Within PET-OMAD-S (machine-learned potential), TlMgSbBr6 in P312 is found to have a volume of 33.9 Å³ per atom.

CH2Br2 in C2/c, monoclinic was studied in rVV10, where its electron effective mass equals 0.70 electron masses.

Within DFT-r2SCAN, PtNi2In4 in R-3m, rhombohedral (uniaxial strain ε = -1.5% along [0001]) is found to have a volume of 19.2 Å³ per atom.

VCo3 in P63/mmc, hexagonal ((10-10) biaxial strain, ε∥ = -3%, ε⊥ = 0) was studied in DFT-HSE06, where its density of states within about 0.4 eV of the Fermi level equals 0.321 states/eV per atom, its energy relative to the unstrained cell equals 44.63 meV/atom and its mean in-plane stress, positive in tension equals -24.78 GPa.